| Crystal | Space group | System | Functional | Remark | Result | experiment |
|---|---|---|---|---|---|---|
| Ba2LaAu3O7 | #47 | - | BLYP | - | density of electronic states g(E) within roughly 0.4 eV on either side of the Fermi level 0.203 states/eV per atom | - |
| K2TeBr3I3 | #160 | - | PET-OMat-S (machine-learned potential) | without LO-TO splitting | highest phonon wavenumber at q = 0 (without LO–TO splitting) 173 cm⁻¹ | - |
| ordered Hf0.5Zr0.5O2 | #88 | uniaxial [001] strain of -0.8% | GGA-PBE | - | conduction-band effective mass 0.85 mₑ | - |
| wurtzite GaN | P63mc | +0.5% uniaxial strain along [11-20] | HSE06@PBE | - | theoretical bandgap 3.18 eV | unstrained GaN (2H, P63mc): band gap 3.39 eV (direct) |
| Y3Si6N11 | P4bm | -0.75% biaxial strain in the (110) plane | GGA-PBEsol | - | conduction-band effective mass 1.92 mₑ | - |
| clinopyroxene cobalt metagermanate | - | NM calculation | r²SCAN | doubtful: two programs disagree under PBEsol | energy relative to the ferromagnetically initialized state 1288 meV per Co atom | - |
| In2Au3Sn2 | #12 | constrained to the In2Cu3Sn2 lattice | WC | - | density of electronic states g(E) within roughly 0.2 eV on either side of the Fermi level 0.343 states/eV per atom | - |
| Pb7S4Se3 | #166 | - | GGA-PBE | doubtful | harmonic mean of the directional hole effective masses 0.141 mₑ | - |
| Ga3Al2BN6 | #8 | at p = 2 GPa | LDA | - | conduction-band effective mass 0.30 mₑ | - |
| PbSi2C3 | #44 | - | GGA-PBE | - | conduction-band effective mass 0.31 mₑ | - |
| ordered BaZr0.5Ti0.5O3 | #225 | - | GGA-PBE | doubtful: it includes the strain energy of another functional's geometry | formation energy -3.18 eV/atom | - |
| SbBN2 | Cm | at 12 GPa | rev-vdW-DF2 | - | theoretical density 6.438 g/cc; average nearest-neighbor distance ⟨dNN⟩ 1.660 Å; mean first-shell distance at the Sb site 2.440 Å | - |
| InSn | #194 | ε_biax = -1% in the (11-20) plane | GGA-PBEsol | - | lattice parameter a 4.382 Å; lattice parameter c 6.655 Å; theoretical density 6.920 g/cc; average nearest-neighbor distance ⟨dNN⟩ 3.041 Å; shortest Sn–X distance (X in the first shell) 3.041 Å; longest Sn–neighbour distance in the first coordination sphere 3.042 Å | - |
| BaPbRu2O6 | Imm2 | - | r²SCAN | - | density of electronic states g(E) within roughly 0.2 eV on either side of the Fermi level 0.284 states/eV per atom; spin polarization near the Fermi level -84.59 %; highest spin magnetic moment among all atomic sites 1.419 μB | - |
| Sn4S3Se5 | P3m1 | on the lattice of Mo4S3Se5 | PBE+D3(BJ) | - | average nearest-neighbor distance ⟨dNN⟩ 2.673 Å; Sn-site bond length averaged over the 6 nearest neighbours 2.745 Å | - |
| SnSi5C6 | Pm | +0.75% biaxial strain in the (001) plane | GFN1-xTB (tight binding) | - | conduction-band effective mass 0.43 mₑ | - |